Sn diffusion along the coincidence interface of Cu(111) with Ru(0001), surface cell ratio 13:12, misorientation 16.1°, Ru strain ε1 = -2.7%, ε2 = -2.7% by RPBE (remark: the same calculation in r2SCAN missed its lab check; an idealized interface) => energy of the substitutional Sn above the most stable state of Sn there 0.00 eV, energy of the pair of substitutional Sn and a vacancy on Cu sites above the most stable state of Sn there 0.49 eV